DFT results

## Ba₃Br₅Cl (space group Amm2)
optB88-vdW results
ΔH_mix relative to BaBr₂ (P-62m) and BaCl₂ (P-62m): 22.21 meV atom⁻¹